First-principles data

Formula & Space group & Case & Method & Remark & Equilibrium activation energy for diffusion by the Ru vacancy mechanism, relative to its most stable site (Ru-rich limit) [eV] & Activation energy for Ru-vacancy-mediated diffusion at equilibrium under Al-rich conditions, referenced to the most stable site [eV] \\
\hline
tetragonal Ru2Al3 intermetallic & I4/mmm & dissolved K, rich limits from the elemental reference phases or the onset of spontaneous vacancy formation, neglecting secondary compound phases & RPBE on r²SCAN geometries & the same calculation in r2SCAN missed its lab check; may not be converged with the cell's size; this route is in doubt & 5.48 & 2.70 \\